Calculated properties

With r2SCAN+U, we obtain for CoO5Sr2Y [P-1] a volume per atom of 13.2 Å³/atom. Calculations on alpha-B6O with derived from r2SCAN and from diffusion Monte Carlo on cohesion (with LDA's fixed nodes) yield an E_coh/V (DMC) of 0.868 eV/Å³. With r2SCAN+rVV10, we obtain for SeS2 [C2] a net spin moment of 0.00 μB per atom. With r2SCAN meta-GGA, we obtain for VS [Pmmn] a largest atom-resolved magnetic moment of 2.34 Bohr magnetons, a spontaneous magnetization of 0.00 T and a magnetic energy difference ΔE = E_other − EFM (lowest-energy other order) of -242 meV per magnetic atom.